Simulation summary

PET-MAD-S 1.6 (machine-learned potential) run on SnGe7Si2 [Cm], neutral antisite Ge on the Si sublattice (Ge_Si) (next to 3 Ge and 1 Sn), 40-atom cell, chemical potentials of the pure elements finished: ΔEf = -0.1 eV